| Crystal | System | Theory | Remark | Result |
|---|---|---|---|---|
| clean Si(001)-(2×1) with rebonded SB steps | reaction Si2H6(g) → Si2H5* + H* (dissociative adsorption) at the two atoms of the upper terrace's last dimer (bare Si and bare Si), 4.73 nm² cell | RPBE//r2SCAN+rVV10 | r2SCAN+rVV10 missed its lab check on barriers; the steps were kept buckled, though a level form with spins is lower in some methods | activation barrier (from the adsorbed state) 0.12 eV; transition-state energy (relative to the separated reactants) 0.21 eV; reverse barrier 1.80 eV; overall barrier (largest rise from any state to a later one) 0.21 eV |
| methyl-functionalized amorphous SiO2 (model of SiOCH) with 2.8 Si-CH3/nm² and 1.4 OH/nm² | reaction O-H* + AlMe2(OiPr) → O-AlMe(OiPr)* + CH4 (AlMe2(OiPr) = isopropoxodimethylaluminium), 1.45 nm² cell | ωB97M-V//r2SCAN+rVV10 | r2SCAN+rVV10 missed its lab check on barriers; one patch of a glass that a learned potential made; the slab may have a lower form | activation barrier (from the adsorbed state) 0.94 eV; transition-state energy (relative to the separated reactants) -0.64 eV |
| hydroxylated m-HfO2(-111) with 2.3 terminal and 2.3 bridging OH groups per nm² | reaction O-MoF5* + H2O → O-MoF4(OH)* + HF (co-reactant's ligand exchange; following O-H* + MoF6 → O-MoF5* + HF; the grafted Mo is bonded to two O of the surface), 1.31 nm² cell | rev-vdW-DF2//r2SCAN+rVV10 | r2SCAN+rVV10 missed its lab check on barriers; a higher saddle may lie on the way; the barrier may be largely the molecule's release from another site; the reference surface relaxed to a lower form | activation barrier (from the adsorbed state) 1.80 eV; transition-state energy (relative to the separated reactants) 0.49 eV; reverse barrier (from the adsorbed products) 0.89 eV |
| otherwise clean Si(001)-2×1, with its top layer of Ge | reaction SiCl2* → SiCl* + Cl* (decomposition of an adsorbed fragment; the group's Cl moves to a surface Ge atom that is two bonds from its site) bridging the two atoms of one dimer (Ge and Ge), 2.36 nm² cell | rev-vdW-DF2//r2SCAN+rVV10 | r2SCAN+rVV10 missed its lab check on barriers | activation barrier 0.70 eV; reverse barrier 0.43 eV |
| β-Si3N4(0001) functionalized with 6.0 NH2 and 6.0 NH per square nanometer | reaction N-SiH2(NEt2)* + H → N-SiH(NEt2)* + H2 (hydrogen abstraction by a radical; following N-H* + SiH2(NEt2)2 → N-SiH2(NEt2)* + HNEt2; the grafted Si is bonded to one NH of the surface), 1.50 nm² cell | r2SCAN+rVV10 | not checked against measurements; no saddle was found | activation barrier (from the start of the path) 0.00 eV; overall barrier (largest rise from any state to a later one, desorption included) 0.06 eV |
| amorphous InGaZnO4 with 6.9×10¹⁴ OH/cm² | reaction O-Si(OEt)3* + H2O → O-Si(OH)(OEt)2* + EtOH (co-reactant's ligand exchange; following O-H* + Si(OEt)4 → O-Si(OEt)3* + EtOH; the grafted Si is bonded to one O of the surface), 1.16 nm² cell | RPBE//r2SCAN+rVV10 | r2SCAN+rVV10 missed its lab check on barriers; one patch of a glass that a learned potential made; the barrier may be largely the molecule's release from another site | activation barrier (from the adsorbed state) 1.33 eV; transition-state energy (relative to the separated reactants) 1.13 eV; reverse barrier (from the adsorbed products) 1.30 eV |
| H-capped InP(001)-2×2 | reaction GaCH3(g) + H* → GaH(CH3)* (insertion in a surface bond) at a surface P atom, one H on each dimer, 1.39 nm² cell | r2SCAN+rVV10 | not checked against measurements | activation barrier (from the adsorbed state) 0.34 eV; transition-state energy (relative to the separated reactants) -0.47 eV; reverse barrier 1.31 eV |
| unpassivated, adsorbate-free Ge(001) surface, 2×1 | reaction AsH3(g) → AsH2* + H* (dissociative adsorption) at the two atoms of one dimer (bare Ge and bare Ge), 2.56 nm² cell | rev-vdW-DF2//r2SCAN+rVV10 | r2SCAN+rVV10 missed its lab check on barriers | activation barrier (from the adsorbed state) 0.72 eV; transition-state energy (relative to the separated reactants) 0.10 eV; reverse barrier 1.49 eV |
| bare ruthenium(0001) | reaction Hf(NMe2)4 → C8H23HfN4* + H* (by C-H scission; Hf(NMe2)4 = tetrakis(dimethylamido)hafnium) at a full inhibitor layer of CF3COOH (bound by CF3COOH → C2O2F3* + ½ H2; 6.3 per nm²), 1.57 nm² cell | optB88-vdW//r2SCAN+rVV10 | not checked against measurements; a higher saddle may lie on the way; other bonds change too; the adsorbed precursor is ionized, so this holds only at about one per cell; the inhibitors move aside, over an unknown barrier | activation barrier (from the adsorbed state) 3.54 eV |
| tetragonal SrTiO3(001) exposing a bare SrO surface plane | etch step *OH + *OH → *O + H2O(g) (H2O forming from OH and a neighbouring OH; once the site has reacted with 2 HCl), 1.21 nm² cell | rev-vdW-DF2//r2SCAN+rVV10 | not checked against measurements; a higher saddle may lie on the way; the initial surface may have a lower form; the saddle covers only a later part of the step | activation barrier 0.38 eV; overall barrier (largest rise from any state to a later one, desorption included) 1.37 eV |
| bare TiN(100) | reaction [C4H9O3P]H* + Ru(EtCp)(dmpd) → [C4H9O3P]Ru(EtCp)* + Hdmpd (Ru(EtCp)(dmpd) = (2,4-dimethylpentadienyl)(ethylcyclopentadienyl)ruthenium) at a full inhibitor layer of butylphosphonic acid (bound by BuPO3H2 → PC4H10O3* + ½ H2; 5.6 per nm²), 1.78 nm² cell | rev-vdW-DF2//r2SCAN+rVV10 | not checked against measurements; from a constrained structure, not a true saddle; its electronic state is in doubt | activation barrier (from the adsorbed state) 8.98 eV |
| otherwise H-covered (000-1) surface of 4H-SiC | reaction N2(g) → N2* (addition to dangling bonds; one N atom bonds to each site) at two neighbouring top atoms (bare C and bare C), 0.98 nm² cell | HSE06-D3(BJ)//r2SCAN+rVV10 | r2SCAN+rVV10 missed its lab check on barriers; a spin crossing wasn't calculated; its electronic state is in doubt | activation barrier (from the adsorbed state) 0.72 eV; transition-state energy (relative to the separated reactants) 0.57 eV; reverse barrier (from an intermediate) 0.75 eV; overall barrier (largest rise from any state to a later one) 0.72 eV |